First-principles data

| formula | symmetry | system | theory | remark | result | lab value |
|---|---|---|---|---|---|---|
| L12 ScGa3 | - | - | GGA-PBE | doubtful | Fermi velocity averaged over the Fermi surface 6.373 10⁵ m/s | - |
| GaAlN2 | P4/mmm | under uniaxial strain of -2% in the [001] direction | GGA-PBEsol | - | avg. transverse strain εT 0.649 % | - |
| NaLi2Y3S6 | C2/m | - | GGA-PBEsol | - | ρ_calc 3.348 g/cm3; average nearest-neighbor distance 2.703 angstrom; lattice parameter along the a axis 6.743 angstrom; b-axis length 11.68 angstrom; c-axis length 6.639 angstrom; angle between the a and c axes of the conventional cell 109.8 degrees | - |
| Al2S3 (aluminum sulfide) | Cc | - | GGA-PBEsol | - | bulk modulus 33 GPa | - |
| Sr2PBr | R-3m | - | GGA-PBEsol | - | ρ_calc 3.857 g/cm3; average nearest-neighbor distance 3.059 angstrom; lattice parameter along the a axis 4.414 angstrom; c-axis length 21.91 angstrom; average nearest-neighbor distance at the 6-coordinate P site 2.975 angstrom | - |
| rock-salt calcium selenide | - | at 6 gigapascals | GW (G0W0@PBE) | - | computed bandgap energy 3.22 eV | CaSe (NaCl structure, Fm-3m) at ambient pressure: band gap = 3.85 eV (2 K, indirect, X-Gamma) |
| LiMgAs | F-43m | at 10 GPa | LDA+SOC | - | electron effective mass m* 0.28 m_e | - |
| InAl2P3 | P3m1 | - | PBEsol+D3(BJ) | - | computed bandgap energy 1.16 eV | - |